First-principles data

crystal, space group, system, functional, remark, result
V₇W₆ (101̄1), R3̄m, film 12.6 angstroms in thickness, hybrid DFT (HSE06), doubtful: it includes the strain energy of another functional's geometry, surface energy per unit area 3.33 J m⁻²
Rh₆Si₄Y, P6̄m2, "V_Si⁰ (9-fold site), 33 atoms per supercell", hybrid DFT (HSE06), -, density of states within about 0.4 eV of the Fermi energy 0.321 states/eV per atom
InAl3PSb3, Pmm2, -, DFT (r2SCAN), -, a-axis length 4.305 Å; b 4.308 Å; lattice constant c 12.19 Å
BaNi₃ (112̄0), R3̄m, film 6.1 angstroms in thickness, HISS, doubtful: it includes the strain energy of another functional's geometry, surface energy per unit area 0.08 J m⁻²